First-principles data

| crystal | space group | case | functional | remark | result |
|---|---|---|---|---|---|
| Ni(acac)(ads) → Ni(ads) + acac(ads) on NiSi(111) with mixed Ni/Si termination | - | acac: acetylacetonate | harmonic transition-state theory on optB88-vdW//rev-vdW-DF2 | the same calculation in rev-vdW-DF2 missed its lab check on barriers; no saddle was found on the path | base-10 logarithm of the forward reaction rate constant in s⁻¹ at 200 °C 11.9; base-10 logarithm of the forward reaction rate constant in s⁻¹ at 300 °C 12.2; base-10 logarithm of the forward reaction rate constant in s⁻¹ at 400 °C 12.5; log10 of the reverse reaction rate per site in s⁻¹ at unit coverages and 300 °C 9.6 |
| low-density amorphous InGaZnO$_{4}$ (5.53 g/cm³) | - | Zn atom (neighbours O at 1.93, 2.02, 2.02 and 2.27 Å; H at 1.88 Å; nearest metal Zn at 2.96 Å; 1.88 Å from the defect) at an O vacancy with one H 2.3 Å away (charge 0; as H on metal; the missing O was bonded to 1 Ga and 2 Zn; the metals nearest to the vacant site are Ga at 1.6 Å, Zn at 2.0 Å, Zn at 2.7 Å, Ga at 3.0 Å and Ga at 3.7 Å) | r2SCAN | a learned potential made the glass; the structure isn't a minimum in HSE06; it may ionize in a larger cell; this form is never the stable one in HSE06 | s-projected atomic spin population (PAW sphere) 0.004 electrons; p contribution to the atom's net spin in its projector augmented-wave (PAW) sphere 0.009 electrons; atomic d spin population ρ$_{d}$ within the PAW radius 0.013 electrons |
| Ni2Al3 | P-3m1 | Cr migration by the vacancy mechanism, on Ni's site, paired with a vacancy of Ni | PBEsol on r2SCAN geometries | not checked against measurements | vacancy–solute binding energy, positive for attraction 0.49 eV |
| encounter complex in the gas-phase protolytic reaction of MoBr$_{4}$ with H$_{2}$O$_{2}$ yielding Mo(OOH)Br$_{3}$ and HBr | - | triplet | ωB97X-D3(BJ) | - | ΔS with respect to the free reactants at 298 K and 1 bar -147.4 J/(mol K); net Hirshfeld charge on the first reactant moiety -0.11 e; fragment spin population of reactant 1 1.97 |
| N migration at Ru(10$\bar{1}$0) (toward the bulk) | - | the most weakly bound atom of an adsorbed layer of 10.1 N atoms/nm² (7 per cell), with the others left on the surface, from its most stable site up to 2.15 Å deep to that 2.15 to 4.3 Å deep | r2SCAN+rVV10 on rescaled rev-vdW-DF2 geometries | not checked against measurements; metastable, as a structure with another adatom moved lies lower; the saddle leads to a state with another adatom moved; not the effective barrier, as the route passes a lower minimum that would trap the atom | E$_{TS}$ − E$_{IS}$ without zero-point energy 2.18 eV |
| clean cobalt (0001) surface | - | ordered monolayer of the thiol C6H5F9S (R-SH → RS* + ½ H2, R = 1H,1H,2H,2H-perfluorohexyl), 3.81 molecules per nm², 2 per cell | rev-vdW-DF2 | - | number of gauche defects in the tails 0 per cell; mean number of surface anchoring bonds 3 per molecule; average distance from the adsorbate's S to the surface Co atoms it is bonded to 2.37 Å |
| amorphous In-Ga-Zn-O (In:Ga:Zn = 2:1:3) | - | Zn atom (bonded to 4 O at 1.92 to 2.03 Å), defect-free, quenched sample 5 | HSE06 on r2SCAN geometries | such values missed their lab check; a learned potential made the glass | nuclear quadrupole coupling constant C_Q of ⁶⁷Zn 23.8 MHz |
| OH-terminated α-cristobalite SiO$_{2}$(101), 4.9 single SiOH/nm² | - | reaction O-Fe(C5H5)* + N2H4 → O-Fe(NHNH2)* + CpH (co-reactant's ligand exchange; following O-H* + FeCp2 → O-Fe(C5H5)* + CpH; the grafted Fe is bonded to one O and one OH of the surface), 1.63 nm² cell | r2SCAN+rVV10 | - | d(Fe-N) of the new bond, product 1.87 Å |
| zircon-type HfSiO$_{4}$ | - | (V$_\text{Hf}$–F$_\text{O}$) defect complex, charge -1, C1 symmetry, local vibrational mode: the highest of 3 found about its light atoms, mainly a stretch of Si-F, in a phonon gap | RPBE at r2SCAN's lattice | its lab check passed, but had no case like this | harmonic wavenumber 814 cm⁻¹ |
| amorphous Ga2O3 | - | Ga atom (bonded to 4 O; to 5 O without the defect; 3.64 Å from the defect) at interstitial H (charge -1; as H on metal; nearest metals Ga at 1.6 Å, Ga at 2.5 Å, Ga at 3.0 Å, Ga at 3.2 Å and Ga at 3.3 Å) | r2SCAN | such values missed their lab check; a learned potential made the glass; usually not the lowest form at this charge; includes a lasting rearrangement of the glass; the sign means little, as η is near 1 | ⁷¹Ga QCC (C_Q) 9.0 MHz; asymmetry parameter of the nuclear quadrupole interaction 0.99 |
| amorphous In-Zn oxide (In:Zn = 1:2) | - | O atom (bonded to 2 In and 2 Zn at 1.95 to 2.19 Å), defect-free, quenched sample 4 | r2SCAN | such values missed their lab check; a learned potential made the glass | ¹⁷O C_Q 4.92 MHz; asymmetry parameter of the nuclear quadrupole interaction 0.11 |
| baddeleyite-type HfO$_{2}$ | - | (Ti$_\text{Hf}$–Sr$_\text{Hf}$) defect complex, charge -1, spin 1/2, about C1 symmetry, nucleus: Sr with 7 O at 2.27 to 2.55 Å, part of the defect, 4.45 Å from the atom with the most spin | r2SCAN on HSE06 geometries | this charge is never the stable one | spin density integrated over the atom's Voronoi cell 0.008 electrons |
| amorphous In-Ga oxide (In:Ga = 1:2) | - | Ga atom (bonded to 4 O; 2.35 Å from the defect) at an O vacancy holding two H (charge +2; as one H on metal and a hydroxyl; the missing O was bonded to 2 In and 1 Ga; nearest metals Ga at 1.9 Å, In at 2.3 Å, In at 2.4 Å, In at 3.4 Å and Ga at 3.5 Å) | r2SCAN | such values missed their lab check; a learned potential made the glass; includes a lasting rearrangement of the glass; the sign means little, as η is near 1 | ⁷¹Ga QCC (C_Q) -16.5 MHz; asymmetry parameter of the nuclear quadrupole interaction 0.94 |
| short-circuited Pt(111)/Hf$_{0.5}$Zr$_{0.5}$O$_{2}$(111)/Pt(111) capacitor with the film in the ferroelectric Pca2_1 phase | - | 6 cation planes thick, ordered alloy, fcc Pt strained to fit the film, abrupt single-domain model, polarization counted from cubic fluorite, with Si in place of all the outermost cations at its top interface, polarized away from the top interface | LDA on r2SCAN+rVV10 geometries | not checked against measurements; an electrode reconstructed; rough, as the potential in the film isn't linear; the film became distorted at an interface | electric field across the film thickness (negative when opposing the polarisation) -6.6 MV/cm |
| amorphous In-Ga-Zn oxide (In:Ga:Zn = 1:1:4) | - | Zn atom (bonded to 4 O; 3.15 Å from the defect) at an O vacancy (charge 0; the missing O was bonded to 1 Ga and 2 Zn; nearest metals Ga at 1.5 Å, Zn at 1.7 Å, Zn at 2.2 Å, Zn at 3.1 Å and Zn at 3.2 Å) | r2SCAN | such values missed their lab check; a learned potential made the glass | nuclear quadrupole coupling constant C_Q of ⁶⁷Zn 44.5 MHz; asymmetry parameter of the nuclear quadrupole interaction 0.15 |
| antipolar o-HfO$_{2}$ (Pbca) with 3.12% of cation sites occupied by Ca and 3.12% by W | - | stress-free, one quasi-random Hf30CaWO64 cell | HSE06 on r2SCAN+rVV10 geometries | not checked against measurements | HOMO offset relative to the polar orthorhombic Pca2_1 phase, with levels aligned at the anions -0.12 eV; conduction band minimum relative to that of the polar Pca21 phase (aligned at the anions) -0.04 eV |
| clean Si(001)-(2×1) surface | - | gain peak (mostly the Ge-H stretch of GeH bonded to three Si) in the infrared difference spectrum (after less before, reacting groups only, field normal to the surface, 20 cm-1 line width) of the step H2O(g) → OH* + H* (at the two atoms of one dimer (bare Si and bare Ge)), 2.4 nm² cell | r2SCAN+rVV10 | the product may have lower forms | harmonic wavenumber 2079 cm⁻¹ |
| ZB InP | - | Ge$_\text{P}$ center, net spin 1 μB at charge 0 and 0 μB at charge -1 | DD-r2SCAN + one-dimensional multiphonon theory with HSE06 coupling | from an extrapolated curve; near or past the s-wave limit, so it only shows fast capture; such values missed their lab check badly, and real capture can be far faster | direct non-radiative multiphonon capture cross-section for holes at 300 K, defect initially in charge state -1 1.4e-13 cm² |
| SiO$_{2}$/4H-SiC(1$\bar{1}$00) stack | - | Si atom (bonded to 2 O at 1.66 to 1.73 Å and 1 C at 1.99 Å; 2.7 Å from the defect's centre; 1.4 Å into the amorphous SiO2 from the interface) at interstitial C (charge -1; spin moment 1 μB; 0.9 Å into the 4H-SiC from the interface) in a stack | r2SCAN ΔSCF on HSE06 geometries | atoms' shifts narrowly missed their lab check; one small model of the interface; the mean of any spin-split line; includes a wider rearrangement of the stack; atoms move off their sites; the frozen core made Si's shifts 12% too large in test molecules | Si 2p core-level shift relative to the same atom in the defect-free structure -2.00 eV |
| Ga vacancy with added 3 H near the interface of Al$_{2}$O$_{3}$ on GaN(0001) | - | 3.4 Å into the GaN from interface 1, the Ga face, (0001), of GaN against Al2O3 | HSE06 | one site in one model; includes a wider rearrangement of the stack; not checked against measurements | binding energy (positive if bound) relative to 3 separate atoms of interstitial H 5.1 Å into the GaN (Fermi level at the CBM of GaN) 8.18 eV |
| bulk solid phase of Y$_{2}$O$_{3}$ | Ia-3 | etch reaction 1/2 Y2O3(s) + 3 HCl(g) + N2H4(g) → YCl3(N2H4)(g) + 1.5 H2O(g) | r2SCAN+rVV10 | - | ΔE$_{rxn}$ per atom removed (overall reaction) -0.35 eV |
| hexagonal La2O3 | P-3m1 | Sr on La's site, net spin 2 μB at charge +1 and 1 μB at charge 0 | DD-r2SCAN | the same atoms are lower as another defect; from an extrapolated curve; such values missed their lab check | reorganisation energy λ for q = +1, starting at the q = 0 equilibrium geometry 1.05 eV; Huang–Rhys factor in charge state +1, starting from the geometry of charge state 0 41 |
| (10$\bar{1}$0) surface of β-Si$_{3}$N$_{4}$ with NH$_{2}$ and NH coverages of 4.5 and 4.5 nm⁻² | - | surface N atom (bonded to 2 H and Si, and to B of the adsorbate; donating 2 H bonds to N; 0.1 Å above the adsorbate-free surface's top heavy atom) beside intact adsorbed BCl3, coverage 0.76 per nm² | PBEsol ΔSCF on r2SCAN+rVV10 geometries | its lab check passed, but had no case like this | N 1s core ionization energy (relative to the vacuum level of the surface with no adsorbate, calibrated using one experimental peak) 403.75 eV; N 1s binding energy shift relative to the substrate peak 2.28 eV |
| Al | Fm-3m | randomly placed Ta atoms on Al sites, 5.8 per 100 lattice sites | r2SCAN on PBEsol geometries | - | approximate relative contribution of aluminum to the PDOS at E$_{F}$ 58 %; approximate relative contribution of tantalum to the PDOS at E$_{F}$ 42 % |
| gaseous Mn(EtCp)(OH) | - | name: (ethylcyclopentadienyl)(hydroxo)manganese | G0W0@ωB97X-D3(BJ)//ωB97X-D3(BJ) | not checked against measurements | E$_{B}$ of occupied level 13 (numbered from the HOMO, degenerate levels grouped) 12.2 eV; E$_{B}$ of occupied level 14 (numbered from the HOMO, degenerate levels grouped) 12.3 eV; E$_{B}$ of occupied level 15 (numbered from the HOMO, degenerate levels grouped) 12.4 eV; E$_{B}$ of occupied level 16 (numbered from the HOMO, degenerate levels grouped) 12.8 eV; E$_{B}$ of occupied level 17 (numbered from the HOMO, degenerate levels grouped) 12.8 eV; E$_{B}$ of occupied level 18 (numbered from the HOMO, degenerate levels grouped) 13.4 eV |
| the aqueous cleavage of the Si-O bond of Si(OH)2-O in the ring Si(OH)2O(SiH2O) (a cluster model of strained SiO2) by OH⁻ | - | 3 further explicit waters, etchant at 1 mol/L, a second alternative to the lowest path found, associative path | r2SCAN-D4/SMD//B3LYP-D4 | this method missed its lab check | Gibbs free energy barrier at 25 °C (largest rise from the reactants or any preceding minimum) 36.9 kJ mol⁻¹ |
| reaction Si2Cl6* → 2 SiCl3* on Sc/Si-terminated ScSi(010) (axes c < a < b) | - | - | rev-vdW-DF2 | not checked against measurements | surface reaction energy ΔE, each adsorbate in its own cell -0.89 eV |
| gas-phase dissociation YH(NEtMe)2⁺ (rearranged) → YH(NEtMe) + NEtMe⁺ (rearranged) | - | - | ωB97M-V//ωB97X-D3(BJ) | not checked against measurements | reaction energy for dissociation at 0 K 1.94 eV |
| N$_{2}$O(ads) → NO(ads) + N(ads) on Mo(110) at a CH$_{2}$CHCHCH$_{2}$ precoverage of 1.8 nm⁻² | - | 1.12 nm² cell | harmonic transition-state theory on optB88-vdW//rev-vdW-DF2 | the same calculation in rev-vdW-DF2 missed its lab check on clean surfaces' barriers; the layer rearranges into a higher form than its reference, and a lower one may exist; an adsorbed state may be short-lived; it may split as it lands; the layer has a lower arrangement that the search missed | base-10 logarithm of the forward reaction rate constant in s⁻¹ at 200 °C 8.6; base-10 logarithm of the forward reaction rate constant in s⁻¹ at 300 °C 9.4; base-10 logarithm of the forward reaction rate constant in s⁻¹ at 400 °C 9.9 |
| amorphous In-Ga-Zn-O (In:Ga:Zn = 1:3:2) | - | O atom (bonded to 1 Ga and 2 Zn; 3.84 Å from the defect) at interstitial H (charge +1; as a hydroxyl; nearest metals Zn at 2.4 Å, In at 2.5 Å, Zn at 2.6 Å, Ga at 2.8 Å and Zn at 3.5 Å) | r2SCAN | such values missed their lab check; a learned potential made the glass | ¹⁷O C_Q 4.42 MHz; asymmetry parameter of the nuclear quadrupole interaction 0.38 |
| amorphous In-Ga-O with In:Ga = 3:1 | - | O atom (bonded to 3 In and 1 Ga at 1.90 to 2.26 Å), defect-free, quenched sample 8 | HSE06 on r2SCAN geometries | such values missed their lab check; a learned potential made the glass | ¹⁷O C_Q 3.01 MHz |
| pristine Rh(111) | - | gain peak (mostly the umbrella of CH3 bonded to two Rh) in the infrared difference spectrum (after less before, reacting groups only, field normal to the surface, 20 cm-1 line width) of the step AlMe3 → AlMe2* + Me*, 1.0 nm² cell | r2SCAN+rVV10 | such values missed their lab check in r2SCAN+rVV10; the product may have lower forms | harmonic wavenumber 1328 cm⁻¹ |